First-principles data

With HSE06, we obtain for the vacancy–Zr complex (V_La–Zr_La) in hexagonal lanthanum(III) oxide [P-3m1, no. 164] (ground-state structure at each charge state q) (remark: an unsure charge correction; not checked against measurements) a shift per unit pressure of the (-2/-3) defect level measured from the valence band edge, E_T − E_V of 20 meV/GPa and a linear pressure coefficient of E_CBM − ε(-2/-3) of -14 meV/GPa.

Calculations on the Zn–N complex (Zn_In–N_O) in bixbyite indium sesquioxide (ground-state structure at each charge state q) with HSE06 (remark: an unsure charge correction; not checked against measurements) yield a shift per unit pressure of the (+4/+3) defect level measured from the valence band edge, E_T − E_V of -36 meV/GPa and a linear pressure coefficient of E_CBM − ε(+4/+3) of 73 meV/GPa.

Calculations on Ca on La's site next to N on O's site in rhombohedral LaAlO3 [R-3c] (in its lowest form at each charge) with HSE06 (remark: rough, as the host's stress is far from linear; depends on the cell's size; not checked against measurements) yield a shift per unit pressure of the (+3/+2) defect level measured from the valence band edge, E_T − E_V of -17 meV/GPa and a linear pressure coefficient of E_CBM − ε(+3/+2) of 8 meV/GPa.